DFT results

Task: estimate the DFT (LDA) result for TaNbAsP (space group Imm2, orthorhombic) (under 2.5 GPa).
Answer: average DOS within approximately ±0.2 eV of the Fermi level 0.158 states/eV per atom